Compound & Symmetry & System & Method & Volume per atom [A^3/atom] \\
\hline
MnRuCl6 & C2/m & - & r²SCAN+rVV10 & 22.7 \\
YMnFeSi2 & F222 & I-4m2-ordered & PBEsol & 14.9 \\
Mo2ZrSe5Te & P3m1 & - & r²SCAN+rVV10 & 22.8 \\
In6TeSe2S3 & P3m1 & uniaxial [11-20] strain of -3% & rev-vdW-DF2 & 28.8 \\